KCu2O4 (Cmmm) by r2SCAN -> site magnetic moment (max.) 0.16 μB, net magnetization 0.11 T, unsigned degree of spin polarisation at EF 100 %, magnetic energy difference ΔE = E_other − EFM (lowest-energy other order) 31.5 meV per magnetic atom